Calculated properties

V2CrB6 [P6/mmm], (10-10) slab, 13.3 Å thick / SevenNet-0 (machine-learned potential) / E_surf: 2.52 J m⁻²
WN2 [P6422], (10-11) surface, 7.9 Å film / DFT-PBEsol / E_surf: 1.61 J m⁻²
NbAsO5 [P4/n], (100) slab, 9.9 Å thick / optB86b-vdW (remark: doubtful: it includes the strain energy of another functional's geometry) / E_surf: 1.25 J m⁻²
In2GaAlSe6 [C2/c], (001) surface, 7.9 Å film / DFT-r2SCAN / E_surf: 0.42 J m⁻²
ordered FeGe0.5Si0.5 [P4/mmm], (110) slab, 7.9 Å thick / PET-OMat-S (machine-learned potential) / E_surf: 1.17 J m⁻²
MgYAu2Zn2 [P-3m1], (11-20) slab, 4.4 Å thick / DFT-HSE06 (remark: doubtful: it includes the strain energy of another functional's geometry) / E_surf: 1.07 J m⁻²
AgCu6 [Immm], (010) surface, 7.0 Å film / EAM (force field) / E_surf: 1.28 J m⁻²
MgAg2In [Fm-3m], (110) slab, 9.4 Å thick / DFT-r2SCAN / E_surf: 0.76 J m⁻²